According to rev-vdW-DF2, an antiparallel bilayer of H-WTe2 on SnS2 sliding from AbC AcA to AbC BaB stacking (registry given bottom first, anions in caps, strained to a shared lattice constant a) (remark: not checked against measurements; rough, as the gap is nearly or fully closed; sensitive to the choice of valence shells) has an interlayer binding energy (in AbC AcA stacking) of 21.52 meV/Å², a sliding barrier (out of AbC AcA stacking) of 38.02 meV per unit cell, a sliding barrier per area (out of AbC AcA stacking) of 3.395 meV/Å², a sliding barrier (out of AbC BaB stacking) of 5.74 meV per unit cell and a peak interlayer shear stress (out of AbC AcA stacking) of 656 MPa. According to optB86b-vdW, an antiparallel MgBr₂/ZrSe₂ heterobilayer (MgBr₂ on top) sliding from AbC AcB to AbC BaC stacking (registry given bottom first, anions in caps, strained to a shared lattice constant a) (remark: not checked against measurements; sensitive to the choice of valence shells) has an interlayer binding energy (in AbC AcB stacking) of 18.37 meV/Å², a sliding barrier (out of AbC AcB stacking) of 17.07 meV per unit cell, a sliding barrier per area (out of AbC AcB stacking) of 1.375 meV/Å², a sliding barrier (out of AbC BaC stacking) of 7.75 meV per unit cell and a peak interlayer shear stress (out of AbC AcB stacking) of 288 MPa. According to optB86b-vdW, the AbC AbC → AbC BcA sliding path of parallel bilayer HfS₂ (stacking listed bottom to top, anions in uppercase) (remark: not checked against measurements; this method probably binds layers somewhat too strongly) has an interlayer binding energy (in AbC AbC stacking) of 21.94 meV/Å², a sliding barrier (out of AbC AbC stacking) of 28.06 meV per unit cell, a sliding barrier per area (out of AbC AbC stacking) of 2.483 meV/Å² and a sliding barrier (out of AbC BcA stacking) of 3.14 meV per unit cell. At the r²SCAN+rVV10 level, 6L WS₂ stacked AbA CaC AbA CaC AbA BcB (stacking listed bottom to top, anions in uppercase) (remark: not checked against measurements) shows an interlayer binding energy (per interface) of 22.39 meV/Å². At the optB86b-vdW level, monolayer WS2 on a polar monolayer of α-In2Se3 (√7×√7 on 2×2 cells, rotated by 19°, the polar layer strained to fit, the polar layer's dipole towards WS2, which lies on its fourfold side) (remark: not checked against measurements; sensitive to the choice of valence shells) shows an interlayer binding energy of 17.43 meV/Å² and an interlayer spacing between the facing atomic planes of 3.320 Å. According to DFT-LDA, a bilayer of GaSe-type Ga2SSe (Se-Ga-Ga-S from the bottom) on SnS2 sliding from AbC AccA to AbC BaaB stacking (registry given bottom first, anions in caps, strained to a shared lattice constant a) (remark: not checked against measurements; the LDA lacks long-range dispersion) has an interlayer binding energy (in AbC AccA stacking) of 10.16 meV/Å². At the rev-vdW-DF2 level, 4-layer GaSe with AbbA BccB CaaC BccB stacking (stacking listed bottom to top, anions in uppercase) (remark: not checked against measurements; sensitive to the choice of valence shells) shows an interlayer binding energy (per interface) of 15.65 meV/Å². At the rev-vdW-DF2 level, few-layer WSe₂ (5 layers, AbA BaB AcA BaB AbA stacking order) (stacking listed bottom to top, anions in uppercase) (remark: not checked against measurements; sensitive to the choice of valence shells) shows an interlayer binding energy (per interface) of 22.79 meV/Å². According to rev-vdW-DF2, a 5-layer MoS₂ slab stacked AbA BcB CbC AcA CbC from bottom to top (stacking listed bottom to top, anions in uppercase) (remark: not checked against measurements; this method probably binds layers somewhat too strongly) has an interlayer binding energy (per interface) of 22.69 meV/Å². At the optB86b-vdW level, the SnSSe/ZrSe₂ heterobilayer (SnSSe on top, ordered S-Sn-Se from the bottom) under interlayer sliding from AbC AbC to AbC BcA stacking (registry given bottom first, anions in caps, strained to a shared lattice constant a) (remark: not checked against measurements; rough, as the gap is nearly or fully closed; sensitive to the choice of valence shells) shows an interlayer binding energy (in AbC AbC stacking) of 22.13 meV/Å², a sliding barrier (out of AbC AbC stacking) of 33.58 meV per unit cell, a sliding barrier per area (out of AbC AbC stacking) of 2.747 meV/Å², a sliding barrier (out of AbC BcA stacking) of 6.51 meV per unit cell and a peak interlayer shear stress (out of AbC AbC stacking) of 525 MPa. At the rev-vdW-DF2 level, H-MoTe₂ (one layer) on a polar CuInP₂S₆ monolayer substrate (√3×√3 on 1×1 cells, rotated by 30°, the polar layer strained to fit, the polar layer's dipole away from H-MoTe2, which lies on its side without the Cu) (remark: not checked against measurements; sensitive to the choice of valence shells) shows an interlayer binding energy of 19.87 meV/Å² and an interlayer spacing between the facing atomic planes of 3.290 Å. At the r²SCAN+rVV10 level, a bilayer of GaSe-type Ga2SeTe (Se-Ga-Ga-Te from the bottom) on ZrSe2 sliding from AbC AccA to AbC BaaB stacking (sites lettered from the bottom, anions in capitals, strained to a common lattice) (remark: not checked against measurements) shows an interlayer binding energy (in AbC AccA stacking) of 15.83 meV/Å², a sliding barrier (out of AbC AccA stacking) of 21.05 meV per unit cell, a sliding barrier per area (out of AbC AccA stacking) of 1.637 meV/Å² and a sliding barrier (out of AbC BaaB stacking) of 9.01 meV per unit cell.